Calculated properties

Ag2CuHgF6 [P21/c, No. 14]
functional: r2SCAN+U
magnetisation: 0.083 T

VCuZn [Cmme]
functional: DFT-r2SCAN
width of hyperbolic range: 0.00 eV
mean interband ε2 from 800 to 2500 nm: 46

CaMnGa4 [Pmma, No. 51]
functional: DFT-r2SCAN
field gradient Vzz (Ca): 0.96 ×10²¹ V/m²
field gradient's asymmetry (Ca): 0.06
quadrupole coupling size (Ca): 0.943 MHz
highest NQR line (Ca): 0.202 MHz
field gradient Vzz (Mn): 1.77 ×10²¹ V/m²
field gradient's asymmetry (Mn): 0.81

Ti2Ni2Ag [P4/mbm, No. 127]
functional: DFT-r2SCAN
shear modulus: 61.3 GPa
Young's modulus: 163 GPa
Poisson ratio: 0.33
density: 7.56 g/cm³
hydrostatic bulk modulus: 155 GPa
universal anisotropy index: 0.17